crystal  symmetry  case  method  remark  result
Si-doped BP (F-43m, 3.12% of P sites substituted, 1.3×10²¹ cm⁻³)  -  periodically repeated neutral dopants, lattice constants fixed at the undoped r2SCAN values, no SOC  LAK on r²SCAN geometries  not checked against measurements  number of valence-band holes per acceptor 1
Nb2N  P-31m  O bound to the N vacancy, energetically most favorable N site, O adjacent to 6 Nb  r2SCAN  rough, from a coarse k-mesh  relaxation volume ΔV_rel 0.2 Å^3
amorphous In-Ga-Zn oxide (In:Ga:Zn = 1:4:1)  -  O atom (bonded to 3 Ga; 3.66 Å from the defect) at interstitial H (charge -1; as a hydroxyl; nearest metals Ga at 2.4 Å, Ga at 2.7 Å, In at 2.8 Å, In at 3.0 Å and Ga at 3.1 Å)  HSE06 on r²SCAN geometries  such values missed their lab check; a learned potential made the glass; metals trap two of the electrons, and in HSE06 such forms are almost never as stable as charge +1  ¹⁷O quadrupolar coupling constant C_Q 4.44 MHz
prereaction complex for gas-phase formation of WO2(NH2)2 and HCl from WO2(NH2)Cl and NH3 by protonolysis  -  singlet spin state  PBE0-D3(BJ)//ωB97X-D3(BJ)  not checked against measurements  enthalpy relative to the separated reactants at 298 K -67.0 kJ/mol
h-BN  P6_3/mmc  complex formed by substitutional Mg on the B site and a B-on-N antisite, at the measured lattice, charge 0, spin 1/2, about C1 symmetry, nucleus: N with 3 B at 1.44 to 1.45 Å, 3.15 Å from the atom with the most spin, mean of 2 alike  r²SCAN on HSE06 geometries  -  ¹⁴N quadrupole coupling constant e²qQ/h -0.06 MHz; ∫(ρ↑ − ρ↓) dV over the atom's Voronoi cell 0.023 electrons
MoOBr(ads) → MoO(ads) + Br(ads) on Si-terminated Mo5Si3(110)  -  -  RPBE//rev-vdW-DF2  this method puts whole depositions too far uphill  reaction energy with each species adsorbed separately -0.16 eV
Ru2Al3  I4/mmm  interstitial P atom, energetically preferred site, P with 2 Al and 4 Ru neighbors, referenced to P2 gas  RPBE on rescaled r²SCAN geometries  not checked against measurements  solution energy without ZPE correction 1.61 eV; E_sol incl. r2SCAN ZPE 1.67 eV
tetragonal rutile SnO2  -  complex formed by substitutional Nb on the Sn site and substitutional In on the Sn site, charge +1, spin 1/2, about Cs symmetry, nucleus: Nb with 6 O at 1.90 to 2.05 Å, part of the defect, 5.02 Å from the atom with the most spin  r²SCAN on HSE06 geometries  not checked against measurements  ⁹³Nb quadrupolar coupling constant (C_Q) 35.3 MHz